DFT results

pristine Rh(111), surface Rh atom (bonded to 9 Rh, and to O of the adsorbate; 0.1 Å above the adsorbate-free surface's top heavy atom; one of 2 alike) beside intact adsorbed RuO4, adsorbate coverage of 1.01 per nm² / PBEsol ΔSCF on r²SCAN+rVV10 geometries (remark: its lab check passed, but had no case like this; partly dissociated, with a bond stretched by over 18%; at best metastable, as a reacted form is lower) / Rh 3d5/2 core-level binding energy (CLBE, Fermi-level reference, aligned to one measured peak) 307.18 eV / Rh 3d5/2 binding energy shift relative to the substrate peak -0.04 eV